Calculated properties

Q: What does r²SCAN+U give for CoSc2IrO8 in Cmmm?
A: The states at the Fermi level is 0.26 per eV per atom.

Q: What does r²SCAN give for rhombohedral Al₃Ca₂Mg in R-3m?
A: The states at the Fermi level is 0.49 per eV per atom.

Task: estimate the r²SCAN result for tetragonal AlScZr in P4/nmm.
Answer: states at the Fermi level 0.64 per eV per atom

Q: What does r²SCAN give for Zn2Ga4Al3 in P3m1?
A: The states at the Fermi level is 0.35 per eV per atom.

Q: What does r²SCAN give for tetragonal Rh₆ScTi in P4/mmm?
A: The states at the Fermi level is 0.91 per eV per atom.

Q: What does r²SCAN give for orthorhombic NTiZnZr in Cmcm?
A: The states at the Fermi level is 0.50 per eV per atom.

Q: What does r²SCAN+rVV10 give for tetragonal AsTeTh in P4/nmm?
A: The states at the Fermi level is 0.21 per eV per atom.

Task: estimate the r²SCAN result for orthorhombic Ag₅AuPd₆ in Cmmm.
Answer: states at the Fermi level 0.39 per eV per atom